DFT results

bare W(110), surface W atom (bonded to 10 W, and to 2 Cl of the adsorbate; 0.1 Å above the adsorbate-free surface's top heavy atom) beside the adsorbed product of the step MoCl3* → MoCl2* + Cl* (earlier: MoCl5 dissociates at its bond to Cl, then the fragment gives Cl to the face), coverage 0.88 per nm² by r2SCAN+rVV10 (remark: one Cl had left the Mo atom beforehand, which the equation doesn't show; the product may have lower forms) → shortest W–W bond 2.75 Å, max. W-W bond distance 3.18 Å, substrate–adsorbate bond distance d(W–Cl) 2.60 Å